DFT results

Within r²SCAN+rVV10, Fd-3m MgAl2O4(100) on Fm-3m Pt(100) (remark: this method missed its lab check) is found to have an out-of-plane ε∞ of the film of 2.94.

I41/amd ZrSiO4(110) on P63mc MoN(11-20) was studied in r²SCAN+rVV10 (remark: this method missed its lab check), where its out-of-plane ε∞ of the film equals 3.83.